| Formula | Symmetry | System | Method | Result | experiment |
|---|---|---|---|---|---|
| Ti2Sb2TeSe | No. 44 | - | PBEsol+DMFT | largest lasting magnetic moment of any d shell in the paramagnetic regime 0.080 μB; largest instantaneous d-electron local moment 1.610 μB; quasiparticle mass renormalisation 1.122 | - |
| B3P2As | No. 156 | - | evGW0@PBEsol | calculated band-gap energy 1.83 eV | - |
| C10H6B2F4N4 | No. 12 | external pressure of 6 GPa | r2SCAN+D3(BJ) | longest H–X distance (X = first-shell neighbor) 1.073 Å; (V − V0)/V0 -17.98 % | - |
| Mn3Pt | No. 223 | UUD spin structure | r2SCAN | electronic DOS in a window of about ±0.2 eV centered on the Fermi energy 0.823 states/eV per atom; spin polarization P close to the Fermi level -21.66 %; maximum spin magnetic moment on a single atom 3.431 μB | Mn3Pt (phase not stated): ordered moment 3 μB (for Mn, triangular structure, neutron diffraction) |
| Ba4Si2N4Br2ICl | No. 1 | - | PBEsol | effective mass of electrons 0.43 m₀ | - |
| SnGeTe3 | No. 162 | -1% isotropic strain within the (0001) plane | MGGAC | calculated band-gap energy 0.00 eV | - |
| Al3In3P2N3Sb | Pmm2 | - | r2SCAN | electronic DOS in a window of about ±0.4 eV centered on the Fermi energy 0.221 states/eV per atom | - |
| NiPtBi3 | No. 11 | uniaxial [001] strain of +1.5% | r2SCAN | calculated band-gap energy 0.00 eV | - |